Computed values

Task: estimate the ωB97M-V//ωB97X-D3(BJ) result for the gas-phase abstraction Ru(dmbd)(CO)3 + O → Ru(CH3C(CH2)C(CH2)CH2)(CO)3 + OH (dmbd: 2,3-dimethylbutadiene) (remark: this method missed its lab check on transition metals' reaction enthalpies).
Answer: enthalpy of reaction at 298 K -39.2 kJ mol⁻¹, free enthalpy of reaction ΔrG at 100 °C and 1 bar -50.3 kJ mol⁻¹, free enthalpy of reaction ΔrG at 200 °C and 1 bar -53.6 kJ mol⁻¹, free enthalpy of reaction ΔrG at 300 °C and 1 bar -57.0 kJ mol⁻¹ and free enthalpy of reaction ΔrG at 400 °C and 1 bar -60.5 kJ mol⁻¹

Task: estimate the r²SCAN + Kubo-Greenwood on PBEsol geometries result for randomly placed Ir atoms on Co sites in CoSi2 [Fm-3m] (2.9 per 100 lattice sites, or 9% of the Co sites, atoms at rest, averaged over directions) (remark: the extrapolation to zero broadening is over 20% unsure).
Answer: ρ0 7.3 μΩ-cm and residual electrical resistivity normalized by defect concentration 2.5 μΩ cm per % of sites

Q: What does DFT-PBEsol give for the band of the Hf-O stretch of OH bonded to two Hf (mixed with the bend of OH bonded to two Hf; the higher in wavenumber of 2 such; one mode per cell) at the reacting site before the step O-HfCl3* + H2O → O-HfCl2(OH)* + HCl (earlier: HfCl4 binds at O-H and loses Cl as HCl) on hydroxylated m-HfO₂(1̄11) (2.3 terminal OH and 2.3 μ-OH per nm²) (simulation cell of 1.3 nm²) (remark: not checked against measurements; less sure, as it couples to atoms that were held; rough, from few k-points)?
A: The sum of the two in-plane components of the infrared intensity per cell is 82 km/mol.

Task: estimate the HSE06 (relaxed in HSE06) result for substitutional F on the O site in amorphous Ga-Zn-O (Ga:Zn = 1:1) (O position with first-shell Ga at 1.84, 1.89 Å and Zn at 1.91 Å in the undefected host, EF at the CB minimum, (1/2)F₂ and (1/2)O₂ as energy references) (remark: a learned potential made the glass; not checked against measurements; one site in one model; includes a lasting rearrangement of the glass).
Answer: formation energy in charge state +1 -0.06 eV

Task: estimate the PW6B95-D3(BJ)//ωB97X-D3(BJ) result for the abstraction WF₆(g) + GeH₃(g) → WF₅(g) + GeH₃F(g) (remark: the same calculation in ωB97M-V missed its lab check on activation energies; strong spin-orbit coupling is left out).
Answer: H(TS) − H(separated reactants) at 298 K on the doublet (S = 1/2) surface -10.7 kJ mol⁻¹

Task: estimate the DFT (r2SCAN) result for BP (F-43m) with Ge replacing 1.56% of the P atoms (6.7×10²⁰ cm⁻³) (periodic charge-neutral doping, pristine r2SCAN lattice constants) (remark: the same calculation in HSE06 missed its lab check).
Answer: spin-orbit-induced change in the Drude effective mass of the dopant-free host with the same number of holes in rigid bands 2 %

Q: What does HSE06 on r²SCAN geometries give for a Zn atom (bonded to 4 O; 2.45 Å from the defect) at interstitial H (charge +1; as a hydroxyl; nearest metals Zn at 2.4 Å, In at 2.7 Å, In at 2.7 Å, Zn at 2.9 Å and Zn at 3.0 Å) in amorphous In-Ga-Zn-O (In:Ga:Zn = 2:1:3) (remark: such values missed their lab check; a learned potential made the glass)?
A: The ⁶⁷Zn C_Q is -24.0 MHz.

Task: estimate the HSE06 on r²SCAN geometries result for SnO₂ [P4₂/mnm, #136] (rutile type, tensile loading in the [110] direction, transverse and shear stresses relaxed) (remark: the same calculation in r2SCAN missed its lab check; in r2SCAN an instability sets in before the peak).
Answer: estimated ideal tensile strength σ_ideal at the r2SCAN peak-stress strain 26.1 GPa